A C atom (in a molecule with no bond to the surface; bonded to H, 2 C and Pt; one of 4 alike) of intact adsorbed Pt(MeCp)Me3 on hydroxylated α-Al₂O₃ (0001) facet with bridge-bonded OH at a surface concentration of 15.3/nm² (adsorbed at an areal density of 0.73/nm²) was studied in HSE06 ΔSCF on r2SCAN+rVV10 geometries (remark: not checked against measurements), where its core-level C 1s binding-energy shift (relative to C bonded to H, 2 C and Pt in gaseous Pt(MeCp)Me3, a mean over 4 such atoms) equals -0.82 eV.

A C atom (in C2H7N, which has no bond to the surface; bonded to 3 H and N; one of 2 alike) of reacted Zr(NMe2)4 (split into C6H18N3Zr (on Hf and O) and C2H7N (with H from the slab, with no bond to the surface)) on hydroxylated m-HfO₂(1̄11) with terminal and bridging OH coverages of 2.3 and 2.3 nm⁻² (adsorbed at an areal density of 0.76/nm²) was studied in HSE06 ΔSCF on r2SCAN+rVV10 geometries (remark: not checked against measurements; other products may be lower), where its C 1s core-level shift (CLS) vs. gas-phase Zr(NMe2)4 C bonded to 3 H and N, mean of 8 alike atoms equals -0.13 eV.

A C atom (in C6H14NSi; bonded to 3 H and Si; one of 2 alike) of the adsorbed product of the step O-H* + SiMe3(NC4H8) → O-SiMe2(NC4H8)* + CH4 on amorphous SiO₂ surface with OH at an areal density of 4.1 nm⁻² (adsorbed at an areal density of 0.69/nm²) was studied in PBEsol ΔSCF on r2SCAN+rVV10 geometries (remark: not checked against measurements; one small patch, and a learned potential made the glass; the surface is metastable, as it has a lower form; the product may have lower forms), where its core-level C 1s binding-energy shift (relative to C bonded to 3 H and Si in gaseous SiMe3(NC4H8)) equals 0.29 eV.